First-principles data

Q: What does DFT-LDA give for Al$_{2}$InYN$_{4}$ (space group I-4) (remark: doubtful)?
A: The hole mass (harmonic mean over directions) is 1.329 m_e.

Task: estimate the DFT (r2SCAN) result for Hg$_{3}$BeMg$_{2}$Se$_{3}$Te$_{3}$ (space group Cm).
Answer: hole mass (harmonic mean over directions) 0.178 m_e